Computed values

amorphous In-Ga-Zn oxide (In:Ga:Zn = 3:2:1), O atom (neighbours Ga at 1.93 Å (which has 4 O), Ga at 1.99 Å (5 O), Zn at 2.06 Å (4 O), In at 2.29 Å (6 O); 2.32 Å from the defect) at an O vacancy with one H 6.8 Å away (charge +1; as H on metal; the missing O was bonded to 2 In, 1 Ga and 1 Zn; the metals nearest to the vacant site are Zn at 1.9 Å, In at 1.9 Å, Ga at 2.3 Å, In at 2.5 Å and In at 3.4 Å) / r2SCAN ΔSCF (remark: not checked against measurements; a learned potential made the glass; includes a lasting rearrangement of the glass; without the cell's charged background, about 0.2 eV higher per unit of positive charge) / ΔE_B(O 1s) with respect to the pristine-film O average: 0.81 eV
periclase (MgO), Sc_Mg–B_Mg, charge +1, spin 1/2, about Cs symmetry, nucleus: O with 1 B at 1.53 Å and 5 Mg at 2.09 to 2.40 Å, 1.53 Å from the atom with the most spin, mean of 2 alike / DD-PBE0 on HSE06 geometries / isotropic hyperfine interaction with the oxygen-17 nucleus: -56.7 MHz / ¹⁷O anisotropic HFCC A_aniso (A∥ = A_iso + 2A_aniso): -6.29 MHz / oxygen-17 quadrupole coupling constant (QCC): -4.31 MHz / Voronoi spin population of the atom: 0.043 electrons